First-principles data

According to mBEEF, Al2TeSe [R3m] (remark: doubtful: it includes the strain energy of another functional's geometry) has a formation energy of -0.62 eV/atom.
According to SevenNet-l3i5 (machine-learned potential), Mg2Ga2O5 [R3m] has a shear modulus (Hill average) of 44.54 GPa, a Young's modulus (Hill average) of 121.4 GPa, an elastic constant C11 of 210.5 GPa, an elastic constant C12 of 147.4 GPa, an elastic constant C13 of 91.03 GPa and an elastic constant C33 of 247.2 GPa.
At the r2SCAN level, CsRbCdZnF6 [F-43m] shows a highest zone-centre vibration of the computed cell of 477.9 cm⁻¹ and an energy of mixing from Rb2CdZnF6 and Cs2CdZnF6 in the Fm-3m structure of 2.895 meV/atom.
At the r2SCAN level, SrVF6 [No. 166] (at the lattice parameters of BaVF6) (remark: without LO-TO splitting) shows a highest zone-center phonon frequency of 606 cm-1.
According to WC, ordered Sc3Sn0.5Si0.5O [No. 225] has a density of states within about 0.4 eV of the Fermi level of 0.903 states/eV per atom, a shear modulus (Hill average) of 43.65 GPa, a Young's modulus (Hill average) of 116.0 GPa, a highest zone-centre vibration of the computed cell of 496.5 cm⁻¹, an energy of mixing from Sc3SnO and Sc3SiO in the Pm-3m structure of 11.29 meV/atom and a Poisson's ratio (Hill average) of 0.329.
At the PET-OMAD-S (machine-learned potential) level, lithium auride (LiAu) [No. 123] ((3+3) SL) shows a volume of 16.4 Å³/atom.
At the PBEsol level, Ta2Zr3 [No. 69] shows an elastic Debye temperature of 176.2 K.
According to MACE-MPA-0+D3(BJ) (machine-learned potential), LiSr2AgO4 [No. 123] has a volume of 14.1 Å³/atom.